DFT results

| Compound | System | Theory | Remark | ¹⁷O quadrupole coupling constant (C_Q) [MHz] |
|---|---|---|---|---|
| low-density a-InGaZnO₄ (ρ = 5.53 g/cm³) | O atom (bonded to 1 In, 2 Ga and 1 Zn at 1.91 to 2.23 Å), defect-free, quenched sample 6 | HSE06 on r2SCAN geometries | such values missed their lab check; a learned potential made the glass | 2.67 |